First-principles data

Calculations on Cd2HgZnS4 in P3m1, #156 with LDA yield a calculated min. direct gap of 0.551 eV.
Calculations on Mg2Cd3SeTe4 in R3m, #160 with HSE06 yield a calculated min. direct gap of 1.486 eV.
Calculations on Ag2PbCl4 in C2/m, #12 with r2SCAN yield a calculated min. direct gap of 3.221 eV.
Calculations on Sn2Pb3Se2Te3 in R3m (-2.4% uniaxial strain along [1-100], other dimensions held) with optB88-vdW (remark: doubtful: the gap is so narrow that the bands may be crossed or inverted) yield a calculated min. direct gap of 0.284 eV.
Calculations on InAl4Sb5 in Imm2 (+3% biaxial strain in the (001) plane, other dimensions held) with r2SCANh yield a calculated min. direct gap of 1.404 eV.
Calculations on In5P4As in I-4, #82 with HSE06 yield a calculated min. direct gap of 1.167 eV.
Calculations on Cs3FBr2 in P-3m1, #164 with HSE06 yield a calculated min. direct gap of 5.552 eV.
Calculations on BiRhI6 in C2, #5 (-1.5% uniaxial strain along [100]) with r2SCANh yield a calculated min. direct gap of 2.037 eV.